Computed values

amorphous InGaZnO4 of low density (5.24 g/cm³), H atom (of a hydroxyl; nearest O at 0.984 and 1.83 Å; its O has In at 2.14 Å (which has 5 O), In at 2.16 Å (5 O), Zn at 2.26 Å (5 O)) at interstitial H (charge +1; as a hydroxyl; nearest metals In at 2.6 Å, Zn at 2.6 Å, Ga at 2.7 Å, In at 2.8 Å and Zn at 2.8 Å) by LAK on r2SCAN geometries (remark: such values missed their lab check, which had only other elements; a learned potential made the glass) => ²H quadrupolar coupling constant (C_Q) 0.239 MHz, η (EFG) 0.03